Calculated properties

Q: What does r2SCAN+D3(BJ) give for Se<sub>i</sub><sup>×</sup> in NbWSe<sub>4</sub> in P-6m2 (54-atom host supercell, chemical potentials taken from the elemental phases)?
A: The defect formation energy is 2.22 eV.

Task: estimate the PBE result for V<sub>Ta</sub><sup>×</sup> in TaNb<sub>3</sub>P<sub>4</sub> in Pm (32-atom host supercell, chemical potentials taken from the elemental phases).
Answer: defect formation energy 2.11 eV

Task: estimate the SevenNet-0 (machine-learned potential) result for V<sub>Ti</sub><sup>×</sup> (next to 3 Hf and 9 Ti) in HfTi<sub>2</sub> in P-3m1 (24-atom simulation cell, Ti-rich chemical potentials).
Answer: defect formation energy 1.92 eV

Task: estimate the PBE result for H<sub>i</sub><sup>×</sup> in BaPbNb<sub>2</sub>O<sub>6</sub> in Fm-3m (30-atom host supercell, chemical potentials taken from the elemental phases) (remark: doubtful: it includes the strain energy of another functional's geometry).
Answer: defect formation energy 1.35 eV

Task: estimate the PBEsol result for V<sub>As</sub><sup>×</sup> in bismuth arsenide in R3m (32-atom simulation cell, As-rich chemical potentials).
Answer: defect formation energy 1.21 eV

Q: What does PBE give for S<sub>Se</sub><sup>×</sup> (next to 3 Sn) in TiSn<sub>3</sub>S<sub>6</sub>Se<sub>2</sub> in Cm (24-atom host supercell, chemical potentials taken from the elemental phases)?
A: The defect formation energy is -0.02 eV.

Task: estimate the PBE result for V<sub>F</sub><sup>×</sup> in K<sub>3</sub>CO<sub>3</sub>F in R-3c (32-atom host supercell, chemical potentials taken from the elemental phases).
Answer: defect formation energy 6.39 eV

Task: estimate the r2SCAN result for a neutral Ge vacancy (site 2 of 2) in Ge3N4 in P31c (28-atom cell, N-rich) (remark: doubtful).
Answer: defect formation energy 8.74 eV

Q: What does PBEsol give for Ge<sub>Si</sub><sup>×</sup> (site 1 of 5) in Ge<sub>3</sub>Si<sub>5</sub> in Cm (32-atom simulation cell, Si-rich chemical potentials)?
A: The defect formation energy is -0.02 eV.

Task: estimate the r2SCAN result for a neutral Si vacancy (site 7 of 8) in GeSi4 in R3m (30-atom cell, Ge-rich) (remark: doubtful: it includes the strain energy of another functional's geometry).
Answer: defect formation energy 4.21 eV

Q: What does r2SCAN+D4 give for V<sub>C</sub><sup>×</sup> in LaBC in I4mm (24-atom host supercell, chemical potentials taken from the elemental phases)?
A: The defect formation energy is 1.10 eV.

Task: estimate the PBE result for a neutral S interstitial in galena (PbS) in Fm-3m (32-atom cell, S-rich) (remark: doubtful: it includes the strain energy of another functional's geometry).
Answer: defect formation energy 2.44 eV

Q: What does AM05 give for V<sub>Ag</sub><sup>×</sup> (next to 8 Ag and 4 Au) in AuAg<sub>9</sub>InSn in P4mm (24-atom host supercell, chemical potentials taken from the elemental phases) (remark: doubtful: it includes the strain energy of another functional's geometry)?
A: The defect formation energy is 1.26 eV.

Q: What does r2SCAN give for Hf<sub>i</sub><sup>×</sup> in ThHf<sub>2</sub>O<sub>6</sub> in P-31m (27-atom host supercell, chemical potentials taken from the elemental phases)?
A: The defect formation energy is 4.01 eV.

Task: estimate the revTPSS result for V<sub>Ti</sub><sup>×</sup> in tetragonal strontium titanium trioxide in I4/mcm (40-atom host supercell, chemical potentials taken from the elemental phases) (remark: doubtful: it includes the strain energy of another functional's geometry).
Answer: defect formation energy 15.18 eV

Q: What does PBEsol give for V<sub>P</sub><sup>×</sup> in Al<sub>2</sub>PAs in R3m (28-atom host supercell, chemical potentials taken from the elemental phases)?
A: The defect formation energy is 4.23 eV.

Task: estimate the PET-OMat-S (machine-learned potential) result for V<sub>La</sub><sup>×</sup> in LaMnSi<sub>2</sub> in Cmcm (32-atom host supercell, chemical potentials taken from the elemental phases).
Answer: defect formation energy 3.98 eV

Task: estimate the MACE-MPA-0 (machine-learned potential) result for V<sub>Fe</sub><sup>×</sup> in CdI2-type iron diiodide (24-atom simulation cell, I-rich chemical potentials) (remark: doubtful: it includes the strain energy of another functional's geometry).
Answer: defect formation energy -1.13 eV

Q: What does PBEsol give for Se<sub>i</sub><sup>×</sup> in Hg<sub>6</sub>SeTe<sub>5</sub> in P3m1 (36-atom host supercell, chemical potentials taken from the elemental phases)?
A: The defect formation energy is 0.75 eV.

Task: estimate the PBE+D3(BJ) result for V<sub>Pt</sub><sup>×</sup> (next to 3 S and 3 Se) in Sn<sub>2</sub>Pt<sub>2</sub>SSe<sub>7</sub> in P3m1 (36-atom host supercell, chemical potentials taken from the elemental phases).
Answer: defect formation energy 3.41 eV

Task: estimate the r2SCAN result for O<sub>i</sub><sup>×</sup> in Au<sub>3</sub>Ag in C2/m (36-atom simulation cell, Au-rich chemical potentials) (remark: doubtful: it includes the strain energy of another functional's geometry).
Answer: defect formation energy 1.72 eV

Q: What does r2SCAN give for a neutral Sb vacancy (next to 1 Al and 3 In) in InGa2Al2Sb5 in Cm (30-atom cell, from the pure elements) (remark: doubtful: it includes the strain energy of another functional's geometry)?
A: The defect formation energy is 2.48 eV.

Task: estimate the LDA result for Si<sub>Ge</sub><sup>×</sup> in SiGe in C2/m (biaxial ε<sub>∥</sub> = -1% in (11-20) ({110} in cubic indices), 36 atoms/cell, Si-rich chemical potentials) (remark: doubtful).
Answer: defect formation energy 0.02 eV

Task: estimate the PET-OMat-S (machine-learned potential) result for a neutral Te vacancy (next to 6 Sb) in BiSbTe3 in C2/m (30-atom cell, from the pure elements) (remark: doubtful: it includes the strain energy of another functional's geometry).
Answer: defect formation energy 1.34 eV